First-principles data

With DFT-PBEsol, we obtain for the neutral copper vacancy (V_Cu) in MgCu2 (space group #227) (24-atom cell, Cu-rich) an E_form of 1.25 eV.

Calculations on the neutral oxygen vacancy (V_O) (next to 3 Mg and 1 Zn) in MgCaZnO3 (space group #156) (24-atom cell, from the pure elements) with MACE-MPA-0 (machine-learned potential) yield an E_form of 5.54 eV.

With MACE-MPA-0 (machine-learned potential), we obtain for the neutral oxygen vacancy (V_O) in ScAlO3 (space group #148) (40-atom cell, from the pure elements) an E_form of 6.39 eV.

Calculations on neutral antisite S on the Re sublattice in Nb1 Re3 S4 Te4 (space group No. 160) (24-atom supercell, referenced to the pure elements) with DFT-PBE (remark: doubtful: it includes the strain energy of another functional's geometry) yield an E_form of 2.89 eV.

Calculations on a neutral H interstitial in MgCdZn2O4 (space group P3m1) (32-atom cell, from the pure elements) with DFT (LDA) yield an E_form of -0.07 eV.

With AM05, we obtain for the neutral lithium vacancy (V_Li) (next to 1 As, 4 Li and 3 Sb) in ordered Li3Sb0.5As0.5 (space group #166) (32-atom cell, from the pure elements) an E_form of 1.06 eV.

Calculations on a neutral Ta vacancy in TaNb2C3 (space group P2/m) (24-atom cell, from the pure elements) with PET-OMat-S (machine-learned potential) yield an E_form of 4.28 eV.

With PBE+rVV10L, we obtain for the neutral aluminum vacancy (V_Al) in ordered Ga0.25Al0.75N (space group #215) (32-atom cell, from the pure elements) (remark: doubtful: it includes the strain energy of another functional's geometry) an E_form of 9.16 eV.

Calculations on a neutral sulfur-on-selenium antisite (S_Se) in ordered SnS0.5Se0.5 (space group #31) (32-atom cell, from the pure elements) with rVV10 yield an E_form of -0.31 eV.

With PBE+D3(BJ), we obtain for the neutral lithium interstitial (Li_i) in W2Mo2SSe7 (space group #8) (24-atom cell, from the pure elements) an E_form of -0.48 eV.

Calculations on the neutral germanium vacancy (V_Ge) in GeS (space group #160) (32-atom cell, S-rich) with PET-OMAD-S (machine-learned potential) yield an E_form of -0.35 eV.

With DFT-PBE, we obtain for a neutral Zn-on-Al antisite in MgZnAl4O8 (space group F-43m) (28-atom cell, from the pure elements) (remark: doubtful: it includes the strain energy of another functional's geometry) an E_form of 6.12 eV.

Calculations on a neutral silicon-on-carbon antisite (Si_C) (next to 3 Si and 1 Ti) in TiSiC2 (space group #186) (32-atom cell, from the pure elements) with DFT (LDA) (remark: doubtful: it includes the strain energy of another functional's geometry) yield an E_form of 2.17 eV.

Calculations on a neutral Cu vacancy (next to 8 Cu and 4 Ga) in Cu6PtGa (space group P4/mmm) (32-atom cell, from the pure elements) with DFT-PBE yield an E_form of 0.60 eV.

With MACE-MPA-0 (machine-learned potential), we obtain for the neutral germanium self-interstitial (Ge_i) in ordered Si0.125Ge0.875 (space group #25) (32-atom cell, Si-rich) an E_form of 2.72 eV.

With DFT-PBE, we obtain for the neutral sulfur vacancy (V_S) in ordered ZnS0.5Se0.5 (space group #160) (28-atom cell, from the pure elements) (remark: doubtful: it includes the strain energy of another functional's geometry) an E_form of 3.26 eV.

With DFT-PBE, we obtain for the neutral antimony vacancy (V_Sb) (site 1 of 3) in Al2SbBi (space group #6) (24-atom cell, from the pure elements) an E_form of 3.30 eV.

With MACE-MPA-0 (machine-learned potential), we obtain for a neutral Hf-on-Zr antisite (site 1 of 2) in Zr2HfSiO8 (space group Cmm2) (24-atom cell, from the pure elements) an E_form of -0.60 eV.

Calculations on the neutral lithium vacancy (V_Li) in Li2ZrN2 (space group #164) (45-atom cell, from the pure elements) with DFT-PBE yield an E_form of 2.18 eV.

With DFT-PBE, we obtain for a neutral Nb vacancy in NbWMoSi6 (space group I4mm) (36-atom cell, from the pure elements) an E_form of 4.40 eV.

With PET-OMat-S (machine-learned potential), we obtain for a neutral Fe vacancy in tetragonal FeTe (space group P4/nmm) (32-atom cell, Te-rich) (remark: doubtful: it includes the strain energy of another functional's geometry) an E_form of 0.75 eV.

With DFT-PBEsol, we obtain for a neutral Ga interstitial in wurtzite GaN (space group P63mc) (under +1% of biaxial strain in the (0001) plane, 36-atom cell, N-rich) an E_form of 9.33 eV.

Calculations on the neutral tungsten vacancy (V_W) in ordered W0.25Mo0.75N (space group #164) (32-atom cell, from the pure elements) with DFT-PBE yield an E_form of -0.85 eV.

With SevenNet-l3i5+D3(BJ) (machine-learned potential), we obtain for the neutral fluorine self-interstitial (F_i) in AgHF2 (space group #166) (52-atom cell, from the pure elements) an E_form of -1.59 eV.

With DFT-PBE, we obtain for a neutral Cr vacancy in MoCrAl (space group I4mm) (27-atom cell, from the pure elements) (remark: doubtful) an E_form of 1.52 eV.

Calculations on the neutral oxygen vacancy (V_O) in NaGaO2 (space group #166) (28-atom cell, from the pure elements) with DFT-PBEsol yield an E_form of 5.34 eV.

With SCAN, we obtain for a neutral phosphorus-on-arsenic antisite (P_As) in ordered AlP0.5As0.5 (space group #8) (under -3.6% of biaxial strain in the (11-20) plane ({110} on the underlying cubic axes), 36-atom cell, from the pure elements) (remark: doubtful: it includes the strain energy of another functional's geometry) an E_form of -0.45 eV.

With DFT-PBE, we obtain for a neutral N vacancy in MoN (space group P63/mmc) (32-atom cell, N-rich) an E_form of 1.24 eV.

Calculations on the neutral zinc vacancy (V_Zn) in PtZn2 (space group #225) (24-atom cell, Zn-rich) with DFT-PBE (remark: doubtful) yield an E_form of 1.67 eV.

With DFT-PBE, we obtain for a neutral Ge vacancy (site 1 of 4) in Ge4Si (space group C2/m) (30-atom cell, Si-rich) an E_form of 2.60 eV.

With RPBE, we obtain for the neutral copper vacancy (V_Cu) in MgCu2ZrC2 (space group #123) (24-atom cell, from the pure elements) (remark: doubtful: it includes the strain energy of another functional's geometry) an E_form of 1.59 eV.

With DFT-r2SCAN, we obtain for the neutral hydrogen interstitial (H_i) in Y2TaNbO8 (space group #5) (24-atom cell, from the pure elements) an E_form of 1.69 eV.